CoCN2 (P6_3/mmc, no. 194), biaxial ε_∥ = -2%, (0001) plane | optB86b-vdW | volume 8.5 Å3/atom